Simulation summary

crystal  system  method  remark  highest occupied level of the slab (before the step, relative to vacuum) [eV]  lowest unoccupied level of the slab (before the step, relative to vacuum) [eV]  highest occupied level of the slab (after the step, with any gaseous product gone, relative to vacuum) [eV]  lowest unoccupied level of the slab (after the step, with any gaseous product gone, relative to vacuum) [eV]
bare α-quartz SiO2(0001), closed by siloxane bridges  etch step (*O)2SiF2 + HF(g) + NH3(g) → (*O)SiF3 + *OH + NH3(g) (HF breaking the Si-O back bond, with NH3 as the proton's relay; once the site has reacted with 2 HF), 1.44 nm² cell  r²SCAN+rVV10  one edge is a state of the slab's back  -8.85  -2.51  -8.66  -2.40